compound  symmetry  system  method  result
MoSi2 (molybdenum disilicide)  -  (100)-cut slab, about 8 Å thick, with Nb for the outermost Mo  PBEsol  magnetic moment 0.05 μB per atom
Na2MnCl4(010) surface  Pbam, no. 55  5.9 Å film  revPBE  electron affinity 2.95 eV